| crystal | case | theory | remark | result |
|---|---|---|---|---|
| Ti–N bond breaking by HF2⁻(aq) in the TiF3-NHTi(OH)3 cluster model of an oxidized Ti nitride surface | 3 further explicit waters, etchant at 1 mol/L, an alternative to the lowest path found, a path on which the metal first binds the new group | LC-ωPBE-D3(BJ)/SMD//B3LYP-D4 | this method missed its lab check; rough, as a constrained structure stands in for a saddle; the metal has fewer neighbors than in many solids, so may react far more easily than its film; the metal may hold too few waters; ωB97M-V's barriers on metals are below measured ones; forms with a further bridge, which can be much lower, were left out | Gibbs energy barrier at 25 °C (largest rise from the reactants or any minimum reached first) 52.5 kJ/mol |
| cleavage of the Ge–O bond by aqueous OH⁻ in the Ge(OH)3-OGe(OH)3 cluster model of GeO2 | 4 further explicit waters, etchant at 1 mol/L, associative path | ωB97M-V/SMD//B3LYP-D4 | this method missed its lab check | Gibbs energy barrier at 25 °C (largest rise from the reactants or any minimum reached first) 35.4 kJ/mol; log10 of the Eyring rate per bond in s⁻¹ (25 °C, 1 mol/L of etchant) 6.6 |